orthorhombic La1 N4 Ni1 Zr2 [Cmcm], Zn on the Ni site (Zn(Ni)), 1 in 4
functional: optB88-vdW
remark: doubtful: it includes the strain energy of another functional's geometry
substitution energy: 0.01 eV

TiTe2 [P63mc], sheet, 4 layers
functional: r²SCAN+D3(BJ)-ATM+SOC
cleavage energy: 0.34 J/m²

trigonal Ga1 Ir1 O6 Sr1 [P312]
functional: DFT-r2SCAN
volume: 13.6 Å³ per atom

hexagonal Ga1 La1 Pd1 [P-6m2], Pt on the Pd site (Pt(Pd)), 8.33% Pt
functional: DFT-HSE06
density of states within about 0.4 eV of the Fermi level: 0.608 states/eV per atom

hexagonal Ca1 Pb1 Zn1 [P6_3mc], (11-20)-oriented surface, 11.8 Å film
functional: DFT (LDA)
remark: doubtful: it includes the strain energy of another functional's geometry
surface energy: 0.92 J/m²

triclinic C3 Cu2 S3 [P-1], Pt on the S site (Pt(S)) (site 2 of 3), 1 in 12
functional: DFT-HSE06
density of states within about 0.4 eV of the Fermi level: 0.149 states/eV per atom

beta-silyl rubidium, neutral H monovacancy (V(H)) (site 1 of 2), 30-atom cell
functional: DFT (LDA)
calculated gap between filled and empty levels: 0.541 eV

monoclinic C3 Cr2 Ti2 [C2/m], (001)-oriented surface, 9.6 Å film
functional: DFT-r2SCAN
remark: doubtful: the cells may be in different spin or electronic states, so their differences needn't come from the stated change
shortest distance between two atoms: 1.909 Å

TaNb2W8 [C2/m], (001) surface, 13.7 Å film
functional: PET-OMat-S (machine-learned potential)
surface energy: 3.25 J/m²

trigonal S1 Se3 Te2 Zr3 [P3m1], As on the Te site (As(Te)) (site 1 of 2), 1 in 8
functional: MS-PBEl
remark: doubtful: it includes the strain energy of another functional's geometry
substitution energy: 1.09 eV

trigonal Co1 Si1 Ti1 [P31m], Y on the Ti site (Y(Ti)), 1 in 9
functional: PET-OMat-S (machine-learned potential)
substitution energy: 1.15 eV

trigonal Ba6 Rh1 Sb2 [P31m]
functional: DFT-HSE06
density of states within about 0.4 eV of the Fermi level: 0.697 states/eV per atom

Al8 Fe1 Rh2, (001) slab, about 11 Å thick (on the ordered crystal's own axes), with Ga for the outermost Al
functional: DFT-HSE06
density of states within about 0.2 eV of the Fermi level: 0.224 states/eV per atom
largest spin moment on one atom: 2.296 μB

Ba3CaRu2O9 [P-3m1], Fe substituting for Ru, 16.7% Fe
functional: DFT-r2SCAN
density of states within about 0.4 eV of the Fermi level: 0.043 states/eV per atom
net spin moment of the cell: 0.000 μB
largest spin moment on one atom: 2.378 μB

tetragonal Ni5 Sc4 Zn1 [P4/mmm]
functional: PET-OMat-S (machine-learned potential)
lowest optical phonon at the zone centre (negative if imaginary): 61.95 cm⁻¹

BeSiSb2 [I-42d]
functional: LAK
hole mass (harmonic mean over directions): 0.179 m_e

hexagonal Ag3 La1 Zn2 [P6/mmm], neutral Ag monovacancy (V(Ag)), 36-atom cell, from the pure elements
functional: DFT (LDA)
remark: doubtful: it includes the strain energy of another functional's geometry
formation energy: 1.33 eV

tetragonal Cu1 Ga4 Pd3 Y2 [P-4m2]
functional: DFT-HSE06
density of states within about 0.4 eV of the Fermi level: 0.456 states/eV per atom

rhombohedral Ag1 F6 K1 [R-3m], (11-20)-oriented surface, 7.7 Å film
functional: DFT-HSE06
surface energy: 0.05 J/m²

Ti2IrPdCu2Al2 [P-4m2]
functional: vdW-DF2
density of states within about 0.4 eV of the Fermi level: 0.565 states/eV per atom

orthorhombic Co1 Ir6 Ru5 [Immm]
functional: DFT-PBEsol
net magnetic moment: 0.07 μB per atom

monoclinic Si (elemental silicon) [P2_1/m], (010)-oriented surface, 5.8 Å film, hydrogen-capped
functional: r²SCAN+rVV10
electron affinity: 2.89 eV

orthorhombic Ba2 Cu3 Pd1 Sb4 [C222]
functional: DFT-HSE06
remark: doubtful
density of states within about 0.4 eV of the Fermi level: 0.310 states/eV per atom

trigonal Fe2 Ga3 [P-3m1], (0001)-oriented surface, 4.9 Å film
functional: HSEsol
remark: doubtful: it includes the strain energy of another functional's geometry
surface energy: 1.78 J/m²